Compound  Symmetry  Functional  Superconducting temperature by anisotropic Eliashberg theory in r2SCAN [K]
zirconium nitride (Zr6N5)  R-3m, rhombohedral  anisotropic Eliashberg theory in r2SCAN  5.1